Computed values

Calculations on gaseous PdCl2(tmeda) (name: dichloro(tetramethylethylenediamine)palladium) with binary-encounter-Bethe (BEB) theory on Hartree-Fock orbitals with an ωB97M-V threshold (remark: not checked against measurements; its ionization threshold is unsure) yield a 70 eV total electron ionisation (EI) cross-section of 30.8 Å², a 100 eV total electron ionisation (EI) cross-section of 30.2 Å², a 200 eV total electron ionisation (EI) cross-section of 24.3 Å², a 500 eV total electron ionisation (EI) cross-section of 14.4 Å² and a 1000 eV total electron ionisation (EI) cross-section of 8.79 Å².
Calculations on a surface Hf atom (bonded to 6 O and H; 1.0 Å below the adsorbate-free surface's top heavy atom) beside reacted SiHMe3 (split into C3H9Si (on Hf and O) and H (on Hf)) on bare, unpassivated (001) surface of the monoclinic polymorph of HfO2 (surface concentration Γ = 0.95 nm⁻²) with HSE06 ΔSCF on r2SCAN+rVV10 geometries (remark: its lab check passed, but had no case like this; the surface is metastable, as it has a lower form; its calibration, in a metal, may not carry over; other products may be lower; less sure for a transition metal in a compound) yield a Hf 4f7/2 binding energy (referenced to the vacuum level of the adsorbate-free surface, calibrated to one measured line) of 21.84 eV.
Calculations on decohesion at a (100) layer of interstitial hydrogen atoms in Mo (Im-3m) (1 H per 2 primitive in-plane unit cells (planar density 5.03 × 10¹⁴ cm⁻²), electrically neutral cell, fracture plane between layers 1.58 Å apart, H inside the crystal before fracture) with r²SCAN (remark: r2SCAN probably overstates the clean faces' magnetism; estimated from the stress that remains) yield an out-of-plane expansion at the sheet of 0.08 Å.
With RPBE//rev-vdW-DF2, we obtain for SiClCH2CHCH2_ad → CH2CHCH2_ad + SiCl_ad on NiSi(010) (Ni/Si-term., b < a < c) a transition-state energy relative to the adsorbed reactant of 0.94 eV.
With r²SCAN, we obtain for AlN (wurtzite), B content 4.17% and Y content 4.17% of cation sites (unstressed, one Al44B2Y2N48 SQS, uniform polarity inversion across the flat-layer hexagonal state) (remark: not checked against measurements) a polarisation switching barrier of 270.4 meV per formula unit and an energy of the switched state relative to the initial state, with the dopant sites unchanged of -7.7 meV per formula unit.
Calculations on a lone Ti adatom on bare anatase TiO2(101) with r2SCAN+rVV10 (remark: this method missed its lab check on barriers; the search for paths was incomplete; the adatom is metastable, as it's lower once it enters or rearranges the surface; it may sink or react before it hops; a saddle lies slightly off the traced path; the program warned about an electronic state) yield a hopping diffusion barrier E_hop along the lowest-barrier direction of 2.024 eV.
Calculations on Au on Hf's site in HfZrO4 (Pc) (net spin 0 μB at charge -3 and 1 μB at charge -4) with DD-r2SCAN (remark: it has rearranged away from the named sites; one charge is never the lowest (negative U); such values missed their lab check) yield a vertical photoionisation energy for electron release from charge state -4 of 2.28 eV.
Calculations on Hf on Al's site next to Zr on Al's site in wurtzite AlN (P63mc) (charge -1, spin 1/2, about Cs symmetry, nucleus: Al with 4 N at 1.85 to 1.90 Å, 4.12 Å from the atom with the most spin, mean of 2 alike) with r2SCAN on HSE06 geometries yield a ²⁷Al nuclear quadrupole coupling constant (NQCC) of -1.88 MHz and a spin density integrated over the atom's Voronoi cell of 0.031 electrons.
With HSE, we obtain for Mo on In's site next to interstitial F in bixbyite In2O3 (Ia-3) (charge 0, spin 1, on the In site with 6 O at a mean 2.19 Å, about C1 symmetry, nucleus: In with 6 O at 2.17 to 2.22 Å, 3.39 Å from the atom with the most spin) a NQCC of ¹¹⁵In of 166 MHz, a η_EFG of 0.11, a spin density integrated over the atom's Voronoi cell of 0.008 electrons, a local s-channel spin population (PAW-sphere projection) of 0.008 electrons and a p-projected spin magnetization within the atom's PAW sphere of 0.002 electrons.
Calculations on (001)-oriented polar orthorhombic Hf0.5Zr0.5O2 (space group Pca2_1) between short-circuited (110)-oriented molybdenum electrodes (8 cation planes thick, ordered alloy, bcc Mo strained to fit the film, single domain, polarization counted from cubic fluorite, with In in place of all the outermost cations and 1/2 O removed for each outermost cation at its top interface, polarized toward the top interface) with r2SCAN+rVV10 (remark: not checked against measurements; an interface reacted) yield a Pz(film center)/Pz(bulk) of 110 %.
Calculations on atomic P on the Si-terminated PtSi(011) surface (axes b < a < c, 1.3 P atoms/nm², most stable site) with RPBE on rescaled rev-vdW-DF2 geometries (remark: the same calculation in rev-vdW-DF2 missed its lab check on pure metals) yield an adsorption energy for PH3(g) + * → P* + 3/2 H2(g) (negative if exothermic) of 0.02 eV.
Calculations on an ordered monolayer of the alkyne C14H26 (C-H* + R-C≡CH → C-CH=CHR*, R = dodecyl) on H-saturated diamond(111) with a single H bonded to each surface C atom with r2SCAN+rVV10 on rev-vdW-DF2 geometries (remark: this kind of calculation missed its lab check) yield an energetically most favorable coverage on a per-molecule basis (out of 3.65, 4.56 and 5.21) of 4.56 molecules/nm².
Calculations on a Ga atom (neighbours O at 1.87, 1.89, 1.96, 1.97 and 2.03 Å; nearest metal Ga at 2.97 Å; 3.92 Å from the defect) at an O vacancy (charge +2; the missing O was bonded to 3 Ga; nearest metals Ga at 2.1 Å, Ga at 2.4 Å, Ga at 3.0 Å, Ga at 3.1 Å and Ga at 3.6 Å) in In-Ga-O in the amorphous phase (In:Ga at. ratio 1:5) with r²SCAN (remark: such values missed their lab check; a learned potential made the glass; includes a lasting rearrangement of the glass) yield a ⁷¹Ga quadrupole coupling C_Q (eQV_zz/h) of -13.6 MHz and a quadrupolar asymmetry of 0.75.
Calculations on C on O's site in hexagonal La2O3 (P-3m1) (net spin 0 μB at charge +4 and 1 μB at charge +3, in a metastable form at charge +3) with r²SCAN (remark: it has rearranged away from the named sites; one charge is never the lowest (negative U); such barriers missed their lab check, and real ones can be far lower) yield a Marcus electron-capture barrier, q = +4 of 0.02 eV.
With r2SCAN on r2SCAN+rVV10 geometries, we obtain for the adsorbed product of the step N-H* + Hf(NMe2)4 → N-Hf(NMe2)3* + HNMe2 on GaN(10-10) with one NH2 on each surface Ga atom and one H on each surface N atom (surface concentration Γ = 1.01 nm⁻²) (remark: the product may have lower forms) a vacuum level (VL) shift due to the adsorbate, referenced to the adsorbate-free surface of 0.54 eV.
Calculations on HCHO on the Ru(0001) surface at a p-cymene precoverage of 0.6 molecules nm⁻² (1.59 nm² cell, cymene: p-cymene) with optB88-vdW//rev-vdW-DF2 (remark: the same calculation in rev-vdW-DF2 missed its lab check on clean surfaces; the clean surface's cell may differ in width) yield a change in adsorbate binding energy from the clean surface (positive = weakened, negative = strengthened) of -0.08 eV.
Calculations on a Pd-on-Al substitution in InAl3As4 (P-43m) (chemically ordered alloy, elemental reservoirs (Δμi = 0 for all species)) with HSE (remark: a hybrid suits this metal reservoir poorly; not checked against measurements) yield a formation energy with the Fermi level at midgap of 2.12 eV, a ground-state defect charge for EF − EV = Eg/2 of -1 e, a defect formation energy ΔHD,q (q = +1, EF = EV) of 1.94 eV, a defect formation energy ΔHD,q (q = 0, EF = EV) of 2.36 eV, a defect formation energy ΔHD,q (q = -1, EF = EV) of 3.19 eV and a defect formation energy ΔHD,q (q = -2, EF = EV) of 4.71 eV.
Calculations on the reaction cyclo[C(CH)CCCHCH]* → CHCCHCHCC* on Al-terminated D023-ZrAl3(110) with r2SCAN+rVV10//rev-vdW-DF2 (remark: the same calculation in rev-vdW-DF2 missed its lab check) yield a transition-state energy relative to the adsorbed reactant of 1.70 eV.
Calculations on the reaction CH2C* + O* → CHC* + OH* on Rh(100) with harmonic transition-state theory on optB88-vdW//rev-vdW-DF2 (remark: the same calculation in rev-vdW-DF2 missed its lab check on barriers) yield a log10 of the forward rate constant in s⁻¹ at 200 °C, per site at unit coverages of 4.0, a log10 of the forward rate constant in s⁻¹ at 300 °C, per site at unit coverages of 5.5, a log10 of the forward rate constant in s⁻¹ at 400 °C, per site at unit coverages of 6.6 and a log10 of the backward rate constant in site⁻¹ s⁻¹ at 300 °C and unit coverages of 4.1.
With HSE06 ΔSCF on r2SCAN geometries, we obtain for B on Mg's site next to F on O's site in MgO (Fm-3m) (charge 0, atom: B with 2 O at 1.46 to 1.47 Å and 3 Mg at 2.30 to 2.35 Å, part of the defect) (remark: such values missed their lab check, which had only other elements) a B 1s core-level binding energy shift relative to substitutional B on the Mg site in charge state +1 of -3.44 eV.
Calculations on Co on Sn's site in rutile SnO2 (P42/mnm) (charge +1, spin 1, about C2v symmetry, nucleus: Sn with 6 O at 2.05 to 2.11 Å, 3.7 Å from the atom with the most spin, mean of 4 alike) with DD-PBE0 on HSE06 geometries (remark: the ground state is unsure) yield a spin density integrated over the atom's Voronoi cell of 0.000 electrons.
Calculations on AlN:As (P63mc, [As] = 1.3×10²¹ cm⁻³, 2.78% of N sites) (neutral dopants arranged periodically, fixed undoped r2SCAN cell, without spin-orbit interaction) with LAK on r2SCAN geometries (remark: not checked against measurements) yield an rms electron–defect scattering matrix element of the dopant multiplied by supercell volume Ω, for q = 0.63 Å⁻¹ at 0.80 eV from the conduction band edge of 82 eV Å³.
With transition-state theory on HSE06-D3(BJ)//r2SCAN+rVV10, we obtain for the reaction O-Zr(C5H5)(OH)2* + H2O → O-Zr(OH)3* + CpH (co-reactant's ligand exchange; following O-H* + ZrCp(NMe2)3 → O-Zr(C5H5)(NMe2)2* + HNMe2 and then O-Zr(C5H5)(NMe2)2* + H2O → O-Zr(C5H5)(NMe2)(OH)* + HNMe2 and then O-Zr(C5H5)(NMe2)(OH)* + H2O → O-Zr(C5H5)(OH)2* + HNMe2; the grafted Zr is bonded to one O of the surface) on (101) surface of α-cristobalite SiO2 with 4.9 Q³ silanols per nm² (periodic cell with a 1.63 nm² cross section) (remark: r2SCAN+rVV10 missed its lab check on barriers; a higher saddle may lie on the way; a lower path may exist) a log10 of the reaction rate per free site (s⁻¹) from the gas phase at 1 Torr and 100 °C of -3.6, a log10 of the reaction rate per free site (s⁻¹) from the gas phase at 1 Torr and 200 °C of -2.4, a log10 of the reaction rate per free site (s⁻¹) from the gas phase at 1 Torr and 300 °C of -1.6, a log10 of the reaction rate per free site (s⁻¹) from the gas phase at 1 Torr and 400 °C of -1.0, a log10 surface reaction rate constant (s⁻¹, from the adsorbed state, 100 °C) of -1.0 and a log10 surface reaction rate constant (s⁻¹, from the adsorbed state, 200 °C) of 2.0.
Calculations on a B atom (bonded to 3 H, and to Si and Co of the surface) of intact adsorbed BH3 on adsorbate-free CoSi2(111) cut to expose an intact Si-Co-Si sandwich layer (surface concentration Γ = 0.91 nm⁻²) with PBEsol ΔSCF on r2SCAN+rVV10 geometries (remark: its lab check passed, but had no case like this) yield a B 1s BE (vs. EF, one-point calibration to experiment) of 187.54 eV.